First-principles data

With PBEsol, we obtain for the Be6NiZn (11-20) surface in R-3m, rhombohedral (7.3 Å film) a calculated VBM–CBM gap of 0.00 eV.

Calculations on ZrInSn in Cmcm, orthorhombic with HSEsol yield a calculated VBM–CBM gap of 0.00 eV.

Calculations on the V5Al2 (001) surface in C2/m, monoclinic (19.9 Å film) with HSE06 yield a calculated VBM–CBM gap of 0.00 eV.

With PBEsol, we obtain for TiCo3Ni5 in Imm2, orthorhombic a calculated VBM–CBM gap of 0.00 eV.

Calculations on the MgNb2Ir2 (100) surface in P4/mbm, tetragonal (7.6 Å film) with r2SCAN yield a calculated VBM–CBM gap of 0.00 eV.

As measured, bulk LiInS2 (Pna21) has a band gap of 3.59 eV (298 K). With HISS, we obtain for the β-NaFeO2-type lithium thioindate (100) surface (6.9 Å film) a calculated VBM–CBM gap of 3.36 eV.

With HSE06, we obtain for the Cu2Al (11-20) surface in P-3m1, trigonal (8.2 Å film) a calculated VBM–CBM gap of 0.00 eV.

Calculations on the Sc4Au2CuGa (11-20) surface in R-3m, rhombohedral (9.4 Å film) with HSE12s yield a calculated VBM–CBM gap of 0.00 eV.

Calculations on NbPt2 in Fmmm with r2SCAN yield a calculated VBM–CBM gap of 0.00 eV.

With HSE06, we obtain for the LiCaBi (001) surface in Pnma, orthorhombic (12.6 Å film) a calculated VBM–CBM gap of 0.95 eV.

Calculations on a (010)-cut slab of CaPtGa2 (about 10 Å thick, with Sr for the outermost Ca) with HSE06 yield a calculated VBM–CBM gap of 0.00 eV.

Calculations on the InGa3N2As2 (11-20) surface in R3m, rhombohedral (7.2 Å film) with HSE06 yield a calculated VBM–CBM gap of 1.08 eV.

With vdW-DF3-opt1, we obtain for SrCa5Mg4 in P4/mmm, tetragonal a calculated VBM–CBM gap of 0.00 eV.

Calculations on the Pb4CdS3Se2 (100) surface in I4mm, tetragonal (8.4 Å film) with PBEsol yield a calculated VBM–CBM gap of 1.11 eV.

Calculations on the SrGaAlSe4 (101) surface in P4/nbm, tetragonal (12.0 Å film) with HSE12 yield a calculated VBM–CBM gap of 3.17 eV.

With r2SCAN+SOC, we obtain for the Ir2Cu3 (10-11) surface in R-3m, rhombohedral (9.2 Å film) a calculated VBM–CBM gap of 0.00 eV.